First-principles data

crystal  symmetry  system  functional  remark  result
I adatom overlayer on Al-terminated CuAl2(001) (θ phase)  -  1.46 nm² cell  optB88-vdW//rev-vdW-DF2  not checked against measurements  mean formation energy per adsorbate (0.7 per nm², against I2(g)) -1.78 eV; mean formation energy per adsorbate (1.4 per nm², against I2(g)) -1.78 eV; mean formation energy per adsorbate (2.7 per nm², against I2(g)) -1.77 eV; mean formation energy per adsorbate (4.1 per nm², against I2(g)) -1.77 eV; mean formation energy per adsorbate (4.8 per nm², against I2(g)) -1.75 eV; mean formation energy per adsorbate (5.5 per nm², against I2(g)) -1.72 eV
Si(100)-(2×1), with one F on each dimer atom  -  etch step (*Si)2(*SiF)SiF + HF(g) → (*Si)(*SiF)SiF2 + *SiH (HF breaking the Si-Si back bond; biaxially strained by +2%), 1.23 nm² cell  RPBE//r2SCAN+rVV10  r2SCAN+rVV10 missed its lab check on barriers  activation barrier (from the adsorbed state) 1.50 eV; transition-state energy (relative to the separated reactants) 1.46 eV; reverse barrier 1.80 eV
the aqueous conversion of [Zr(O2)(OH)2(H2O)2] (roughly trigonal prismatic, singlet, ligand bound by 2 O) to [Zr(HO2)(OH)3(H2O)] (octahedral, singlet, ligand bound by 1 O and 1 OH, protonated at coordinated O)  -  balanced by liquid water; ligand, in any protonation state: peroxide  r2SCAN-D4/SMD//B3LYP-D4 with no outer waters  not checked against measurements  standard Gibbs energy change at 25 °C 12.2 kJ/mol
non-crystalline In–Ga–Zn oxide with [In]:[Ga]:[Zn] = 2:2:1  -  Zn atom (with a share of the trapped electrons; neighbours O at 1.95, 2.12 and 2.29 Å; nearest metal Zn at 2.50 Å; 2.57 Å from the defect) at interstitial H (charge -1; as a hydroxyl; nearest metals Ga at 2.4 Å, Zn at 2.6 Å, Zn at 2.6 Å, In at 2.8 Å and Ga at 2.9 Å)  HSE06 on r2SCAN geometries  such values missed their lab check; a learned potential made the glass; it may ionize in a larger cell; metals trap two of the electrons, and in HSE06 such forms are almost never as stable as charge +1  quadrupole coupling C_Q of ⁶⁷Zn -29.7 MHz; field-gradient asymmetry η 0.62
4H-SiC  P6_3mc  (O_i–H_i) defect complex, 4H polytype, charge +1, on the C site with 4 Si at 1.88 to 1.90 Å, atom: O with 1 C at 1.42 Å and 2 Si at 1.75 Å, part of the defect  HSE06 ΔSCF on r2SCAN geometries  such values missed their lab check  core-level O 1s binding-energy shift (relative to O on C's site at charge +2) -0.15 eV
the reaction Mo((CH3)3CN)2(N(CH3)2)2* → Mo((CH3)3CN)(N(CH3)2)2* + (CH3)3CN* on Mo(110) precovered with 9.1 NH per nm²  -  1.75 nm² cell  r2SCAN+rVV10//rev-vdW-DF2  the same calculation in rev-vdW-DF2 missed its lab check on clean surfaces' barriers; it may split as it lands; the layer rearranges into a higher form than its reference, and a lower one may exist  activation barrier from the adsorbed reactant 0.93 eV
HCO* → CO* + H* on the Si-terminated tetragonal WSi2(112) surface  -  -  optB88-vdW//rev-vdW-DF2  not checked against measurements  reaction energy (each species adsorbed separately) 0.11 eV
Σ15 (5-12)[11-2] symmetric tilt grain boundary in fcc Al  -  -  r2SCAN + Landauer transport  this method missed its lab check  specific resistance 0.305 fΩ m²; mean electron reflection probability 30.4 %; Landauer conductance per area 0.9967 ×10¹⁵ S/m²
interstitial hydrogen in amorphous indium gallium zinc oxide (In:Ga:Zn = 1:3:6)  -  charge -1, with H bonded to Ga at 1.58 Å, Ga at 1.96 Å, and 2.42 Å from the nearest O  r2SCAN  a learned potential made the glass; this method's wavenumbers just missed their lab check  highest harmonic wavenumber of H 1853 cm-1; Bader charge of H -0.46 e
CH3CH2CH2C_ads → CH3CH2CHC_ads + H_ads step on the Ru/Si-terminated surface of CsCl-type RuSi(110)  -  -  RPBE//rev-vdW-DF2  -  activation barrier from the adsorbed reactant 0.53 eV
homogeneous gas reaction in which NbI5 and SiH2Cl2 swap ligands to yield NbClI4 and SiH2ClI  -  -  ωB97X-D3(BJ)  -  Nb-I distance (reacting bond in the first reactant) 2.60 Å; Nb-I Mayer bond order (reacting bond in the first reactant) 1.27; Hirshfeld charge on the Nb in the first reactant 0.46 e; Si-Cl distance (reacting bond in the second reactant) 2.04 Å; Si-Cl Mayer bond order (reacting bond in the second reactant) 1.18; Hirshfeld charge on the Si in the second reactant 0.35 e
a-In-Ga-O (cation ratio In:Ga = 1:2)  -  O atom (bonded to 3 Ga; 2.84 Å from the defect) at an O vacancy holding one H (charge -1; as H on metal; the missing O was bonded to 2 In and 1 Ga; nearest metals Ga at 1.5 Å, In at 2.0 Å, In at 2.4 Å, Ga at 3.0 Å and Ga at 3.4 Å)  r2SCAN  such values missed their lab check; a learned potential made the glass; metals trap two of the electrons, and in HSE06 such forms are almost never as stable as charge +1  quadrupole coupling C_Q of ¹⁷O 6.17 MHz; field-gradient asymmetry η 0.22